Within DFT (r2SCAN), Sc2Co (I4/mcm) is found to have a total magnetic moment per atom of 0.00 μB/atom. Within r2SCAN+rVV10, CsHgBr3 (P3121) is found to have a total magnetic moment per atom of 0.00 μB/atom. Within DFT (r2SCAN), GeIrMo (Pnma) is found to have a total magnetic moment per atom of 0.00 μB/atom. CuIn4 (Im-3m) was studied in DFT (r2SCAN), where its total magnetic moment per atom equals 0.00 μB/atom. Within DFT (r2SCAN), Be2Si4Y3 (P-62m) is found to have a total magnetic moment per atom of 0.00 μB/atom. Within DFT (r2SCAN), wurtzite-derived cadmium germanium nitride is found to have a total magnetic moment per atom of 0.00 μB/atom. Within DFT (r2SCAN), BiS3Sb (P2_1/m) is found to have a total magnetic moment per atom of 0.00 μB/atom. Within DFT (r2SCAN), stannite-type Ag2GeS4Zn is found to have a total magnetic moment per atom of 0.00 μB/atom. α-lead orthovanadate was studied in r2SCAN+rVV10, where its total magnetic moment per atom equals 0.00 μB/atom. K2Ga2Al3F13 (C2/m) was studied in r2SCAN+rVV10, where its total magnetic moment per atom equals 0.00 μB/atom. BiNa2Sb (Fm-3m) was studied in DFT (r2SCAN), where its total magnetic moment per atom equals 0.00 μB/atom. CIn2Pb5Zr2 (R-3m) was studied in DFT (r2SCAN), where its total magnetic moment per atom equals 0.00 μB/atom. O5Sb2Ti (Pbcn) was studied in DFT (r2SCAN), where its total magnetic moment per atom equals 0.00 μB/atom. LaMg2P2 (P-3m1) was studied in r2SCAN+rVV10, where its total magnetic moment per atom equals 0.00 μB/atom. SnSe (I4mm) was studied in r2SCAN+rVV10, where its total magnetic moment per atom equals 0.00 μB/atom. Within r2SCAN+rVV10, Bi2K4Rb (R-3m) is found to have a total magnetic moment per atom of 0.00 μB/atom. CaNBr (C2/m) was studied in r2SCAN+rVV10, where its total magnetic moment per atom equals 0.00 μB/atom. Rb2B4O7 (rubidium tetraborate) (Fdd2) was studied in r2SCAN+rVV10, where its total magnetic moment per atom equals 0.00 μB/atom. NaN3 (sodium azide) (P6/mmm) was studied in DFT (r2SCAN), where its total magnetic moment per atom equals 0.00 μB/atom. Cu3Ga2NiSr2 (R3m) was studied in r2SCAN+rVV10, where its total magnetic moment per atom equals 0.00 μB/atom. Within r2SCAN+rVV10, Na3VS4 (I-43m) is found to have a total magnetic moment per atom of 0.00 μB/atom. Within r2SCAN+rVV10, HSeTh (P4/nmm) is found to have a total magnetic moment per atom of 0.00 μB/atom. Ba2CdO6W (I4/m) was studied in hybrid DFT (HSE06), where its total magnetic moment per atom equals 0.00 μB/atom. Ge2HLa2N (Amm2) was studied in DFT (r2SCAN), where its total magnetic moment per atom equals 0.00 μB/atom. Br5NaPb2 (I4/mcm) was studied in r2SCAN+rVV10, where its total magnetic moment per atom equals 0.00 μB/atom. Ag5Cl2PS4 (Amm2) was studied in r2SCAN+rVV10, where its total magnetic moment per atom equals 0.00 μB/atom. InNe (P-3m1) was studied in r2SCAN+rVV10, where its total magnetic moment per atom equals 0.00 μB/atom. Within r2SCAN+rVV10, Cs3Tl5 (R3m) is found to have a total magnetic moment per atom of 0.00 μB/atom. Li2GeO3 (C2/c) was studied in DFT (r2SCAN), where its total magnetic moment per atom equals 0.00 μB/atom. Within r2SCAN+rVV10, F7Zn3 (I-4m2) is found to have a total magnetic moment per atom of 0.08 μB/atom. ordered Ga0.5Al0.5N (Pmm2) was studied in hybrid DFT (HSE06), where its total magnetic moment per atom equals 0.00 μB/atom. KNbCl6 (potassium hexachloroniobate(V)) (R-3) was studied in r2SCAN+rVV10, where its total magnetic moment per atom equals 0.00 μB/atom.